Simulation summary

GGA-PBEsol run on CoNi2Si6 (100) surface (Immm), 7.6 Å film finished: nearest-neighbor distance averaged over all atoms = 2.305 angstrom, separation of the film's two opposite outermost atomic planes = 5.779 angstrom, shortest interatomic distance = 2.260 angstrom
r²SCAN run on Cd3SSe2 (100) surface (I-4m2), 8.6 Å film finished: nearest-neighbor distance averaged over all atoms = 2.555 angstrom, separation of the film's two opposite outermost atomic planes = 6.919 angstrom, shortest interatomic distance = 2.488 angstrom
GGA-PBEsol run on ScGaAlN3 (110) surface (I4mm), 8.6 Å film finished: nearest-neighbor distance averaged over all atoms = 2.032 angstrom, separation of the film's two opposite outermost atomic planes = 6.613 angstrom, shortest interatomic distance = 1.974 angstrom
GGA-PBE run on ZrTiN2 (C2/m), (100) surface, 6.7 Å film finished: nearest-neighbor distance averaged over all atoms = 2.127 angstrom, separation of the film's two opposite outermost atomic planes = 4.618 angstrom, shortest interatomic distance = 2.018 angstrom
GGA-PBE run on Sc2AlN3 (I4/mmm), (001) surface, 13.1 Å film finished: nearest-neighbor distance averaged over all atoms = 2.074 angstrom, separation of the film's two opposite outermost atomic planes = 10.68 angstrom, shortest interatomic distance = 2.039 angstrom
GGA-PBEsol run on RhAl3 (11-20) surface (P-6m2), 5.8 Å film finished: nearest-neighbor distance averaged over all atoms = 2.508 angstrom, separation of the film's two opposite outermost atomic planes = 4.278 angstrom, shortest interatomic distance = 2.423 angstrom
LDA run on BaCuTeF (100) surface (P4/nmm), 6.5 Å film finished: nearest-neighbor distance averaged over all atoms = 2.517 angstrom, separation of the film's two opposite outermost atomic planes = 4.666 angstrom, shortest interatomic distance = 2.483 angstrom
GGA-PBEsol run on D023 ZrAl3 (100) surface (I4/mmm), 6.0 Å film finished: nearest-neighbor distance averaged over all atoms = 2.818 angstrom, separation of the film's two opposite outermost atomic planes = 4.172 angstrom, shortest interatomic distance = 2.786 angstrom
GGA-PBEsol run on ordered In0.5Ga0.5P0.5As0.5, (11-20) surface slab, about 8 Å thick (on the ordered crystal's own axes), with N for the outermost As finished: nearest-neighbor distance averaged over all atoms = 2.193 angstrom, vertical distance between the top and bottom atoms = 6.011 angstrom, nearest-neighbor distance between a substituted site and the rest of the film = 1.849 angstrom
GGA-PBE run on TiNbSi4 (010) surface (Amm2), 5.3 Å film finished: nearest-neighbor distance averaged over all atoms = 2.495 angstrom, separation of the film's two opposite outermost atomic planes = 3.825 angstrom, shortest interatomic distance = 2.380 angstrom
GGA-PBEsol run on Sc3C2F (P-3m1), (11-20) surface, 8.3 Å film finished: nearest-neighbor distance averaged over all atoms = 2.157 angstrom, separation of the film's two opposite outermost atomic planes = 6.452 angstrom, shortest interatomic distance = 2.066 angstrom
GGA-PBE run on TaNb2N3 (010) surface (Amm2), 7.4 Å film finished: nearest-neighbor distance averaged over all atoms = 2.148 angstrom, separation of the film's two opposite outermost atomic planes = 5.751 angstrom, shortest interatomic distance = 2.051 angstrom
GGA-PBE run on IrMoO5 (010) surface (Amm2), 5.9 Å film finished: nearest-neighbor distance averaged over all atoms = 1.890 angstrom, separation of the film's two opposite outermost atomic planes = 4.876 angstrom, shortest interatomic distance = 1.827 angstrom
PBE+D3(BJ) run on Sb2Te3 (R-3m), two-dimensional (2D) nanosheet, 2 layers finished: nearest-neighbor distance averaged over all atoms = 3.021 angstrom, vertical distance between the top and bottom atoms = 17.36 angstrom, average layer-to-layer distance = 9.999 angstrom
r²SCAN run on InGaAlAs3 (11-20) surface (P3m1), 4.1 Å film finished: nearest-neighbor distance averaged over all atoms = 2.430 angstrom, separation of the film's two opposite outermost atomic planes = 2.830 angstrom, shortest interatomic distance = 2.390 angstrom
GGA-PBEsol run on B3 AlP (110) surface, 11.6 Å film finished: nearest-neighbor distance averaged over all atoms = 2.343 angstrom, separation of the film's two opposite outermost atomic planes = 10.05 angstrom, shortest interatomic distance = 2.321 angstrom
GGA-PBEsol run on Ac, (110) film, about 10 Å thick, with Pb for the outermost Ac finished: nearest-neighbor distance averaged over all atoms = 3.410 angstrom, vertical distance between the top and bottom atoms = 6.735 angstrom, nearest-neighbor distance between a substituted site and the rest of the film = 3.368 angstrom
PBE+D3(BJ) run on ordered InSe0.5S0.5 (P-3m1), two-dimensional (2D) nanosheet, 2 layers finished: nearest-neighbor distance averaged over all atoms = 2.596 angstrom, vertical distance between the top and bottom atoms = 13.60 angstrom, average layer-to-layer distance = 8.408 angstrom
r²SCAN run on zinc-blende InSb (110) surface, 9.3 Å film finished: nearest-neighbor distance averaged over all atoms = 2.824 angstrom, separation of the film's two opposite outermost atomic planes = 7.573 angstrom, shortest interatomic distance = 2.811 angstrom
GGA-PBEsol run on wurtzite GaAs (11-20) surface, 8.0 Å film finished: nearest-neighbor distance averaged over all atoms = 2.436 angstrom, separation of the film's two opposite outermost atomic planes = 6.464 angstrom, shortest interatomic distance = 2.419 angstrom
GGA-PBE run on Fe2RhCo (Cmcm), (001) surface, 6.2 Å film finished: nearest-neighbor distance averaged over all atoms = 2.467 angstrom, separation of the film's two opposite outermost atomic planes = 4.188 angstrom, shortest interatomic distance = 2.384 angstrom
GGA-PBEsol run on In2AlP2As (11-20) surface (P3m1), 8.2 Å film finished: nearest-neighbor distance averaged over all atoms = 2.455 angstrom, separation of the film's two opposite outermost atomic planes = 7.055 angstrom, shortest interatomic distance = 2.354 angstrom
GGA-PBEsol run on TaSiC2 (P63mc), (11-20) surface, 8.0 Å film finished: nearest-neighbor distance averaged over all atoms = 1.907 angstrom, separation of the film's two opposite outermost atomic planes = 6.609 angstrom, shortest interatomic distance = 1.813 angstrom
GGA-PBEsol run on pyrite-type SiP2 (Pa-3), (001) surface, 11.4 Å film finished: nearest-neighbor distance averaged over all atoms = 2.219 angstrom, separation of the film's two opposite outermost atomic planes = 10.08 angstrom, shortest interatomic distance = 2.158 angstrom